Task: estimate the HSE06 + SOC result for hole carriers in CuGaSeTe in I2$_1$2$_1$2$_1$.
Answer: peak relaxation-time-normalized power factor at 300 K 6.0 ×10¹⁰ W/(m K² s), peak relaxation-time-normalized power factor at 600 K 23 ×10¹⁰ W/(m K² s) and peak relaxation-time-normalized power factor at 900 K 47 ×10¹⁰ W/(m K² s)